{"formula": "ordered MgGe0.5Si0.5O3", "sg": "R3", "case": "neutral vacant germanium site, 40-atom supercell, elemental reference states", "xc": "GGA-PBE", "formation energy [eV]": 9.90}
{"formula": "MgZn3O4", "sg": "Pmm2", "case": "neutral Zn vacancy (site 2 of 2), 32-atom cell, from the pure elements", "xc": "MACE-MPA-0 (machine-learned potential)", "formation energy [eV]": 4.44}
{"formula": "Ga2AlAs3", "sg": "P21", "case": "neutral Al-on-As antisite (next to 1 Al and 3 Ga), 24-atom cell, from the pure elements", "xc": "GGA-PBEsol", "formation energy [eV]": 2.64}
{"formula": "ordered Sc0.25In0.5Al0.25N", "sg": "Cmmm", "case": "neutral indium-on-aluminum antisite, 32-atom supercell, elemental reference states", "xc": "MACE-MPA-0 (machine-learned potential)", "formation energy [eV]": 2.49}
{"formula": "zincblende aluminum arsenide", "sg": "F-43m", "case": "neutral vacant arsenic site, supercell size: 32 atoms, chemical potential limit: As-rich", "xc": "GGA-PBEsol", "formation energy [eV]": 4.08}
{"formula": "GaAlSb2", "sg": "R3m", "case": "neutral Ga vacancy, 28-atom cell, from the pure elements", "xc": "GGA-PBEsol", "remark": "doubtful: it includes the strain energy of another functional's geometry", "formation energy [eV]": 2.63}
{"formula": "Mg2AsBr", "sg": "R3m", "case": "neutral vacant arsenic site, 28-atom supercell, elemental reference states", "xc": "LDA", "remark": "doubtful: it includes the strain energy of another functional's geometry", "formation energy [eV]": 2.09}
{"formula": "titanium monosilicide (TiSi)", "sg": "Cmmm", "case": "neutral hydrogen interstitial, supercell size: 32 atoms, chemical potential limit: Ti-rich", "xc": "GGA-PBEsol", "formation energy [eV]": 0.57}